DFT results

compound	space group	case	method	remark	result
rhombohedral HgGe$_2$S$_2$	R-3m	(11-20) surface plane, 5.4 Å film	optB88-vdW	-	E$_{vac}$ − E$_{VBM}$ 4.71 eV
tetragonal SrRu$_2$SiP	I4mm	-	HSE06	doubtful: it includes the strain energy of another functional's geometry	ΔE$_f$ -0.94 eV per atom
tetragonal NiAuSn$_4$	P4/mmm	(101) surface plane, 14.9 Å film	PBEsol	doubtful	DOS near E$_F$ (about ±0.2 eV) 0.500 states/eV per atom
tetragonal WPt$_2$Ni	I4/mmm	(100) surface plane, 5.7 Å film	HSE06	-	DOS near E$_F$ (about ±0.2 eV) 0.767 states/eV per atom